Crystal & Symmetry & Case & Functional & Remark & E$_{form}$ [eV] \\
\hline
AlB$_{3}$N$_{4}$ & P$\bar{4}$3m & V$_{\mathrm{N}}^{0}$, 64-atom host supercell, chemical potentials taken from the elemental phases & hybrid DFT (HSE06) & doubtful: it includes the strain energy of another functional's geometry & 5.2 \\
ZrHf$_{3}$S$_{6}$Se$_{2}$ & Pm & V$_{\mathrm{Hf}}^{0}$ (site 3 of 3), 24-atom host supercell, chemical potentials taken from the elemental phases & r2SCAN+SOC & doubtful: it includes the strain energy of another functional's geometry & 7.2 \\
ZrLaGe & P4/nmm & Zr$_{\mathrm{i}}^{0}$, 24-atom host supercell, chemical potentials taken from the elemental phases & MACE-MPA-0 (machine-learned potential) & - & 2.0 \\
TiGaCr$_{3}$Se$_{8}$ & R3m & Ga$_{\mathrm{i}}^{0}$, 26-atom host supercell, chemical potentials taken from the elemental phases & hybrid DFT (HSE06) & doubtful: it includes the strain energy of another functional's geometry & 0.9 \\
Mo$_{2}$WTiSi$_{8}$ & P4/mmm & V$_{\mathrm{Ti}}^{0}$, 48-atom host supercell, chemical potentials taken from the elemental phases & DFT (r2SCAN) & - & 4.2 \\
Al$_{2}$Cu$_{3}$Ti$_{5}$ & P3m1 & V$_{\mathrm{Cu}}^{0}$ (site 3 of 3), 40-atom host supercell, chemical potentials taken from the elemental phases & DFT (PBEsol) & - & 1.4 \\
Pt$_{2}$SnTiS$_{8}$ & P3m1 & Sn$_{\mathrm{i}}^{0}$, 36-atom host supercell, chemical potentials taken from the elemental phases & DFT-LDA & doubtful: it includes the strain energy of another functional's geometry & -0.4 \\
SnNi$_{2}$Ti$_{2}$ & P4$_{2}$/mnm & V$_{\mathrm{Ti}}^{0}$ (7-fold site), 40-atom host supercell, chemical potentials taken from the elemental phases & DFT (r2SCAN) & - & 3.2 \\